PET-MAD-S 1.6 (machine-learned potential) predicts that matlockite-type CaFCl (+3.6% biaxial strain in the (100) plane) has an energy relative to the unstrained cell of 11.73 meV/atom and a mean in-plane stress, positive in tension of 2.917 GPa.
PET-MAD-S 1.6 (machine-learned potential) predicts that beta-tin (space group I41/amd) (+2% biaxial strain in the (001) plane, other dimensions held) has an energy relative to the unstrained cell of 7.670 meV/atom and a mean in-plane stress, positive in tension of 2.113 GPa.
PBEsol gives YLuO3 (space group P63/mmc) (-1.2% uniaxial strain along [0001]) an energy relative to the unstrained cell of 1.243 meV/atom and a uniaxial stress, positive in tension of -2.100 GPa.
MACE-MPA-0 (machine-learned potential) predicts that zinc-blende mercuric selenide (+4.5% biaxial strain in the (001) plane, other dimensions held) has an energy relative to the unstrained cell of 32.02 meV/atom and a mean in-plane stress, positive in tension of 3.417 GPa.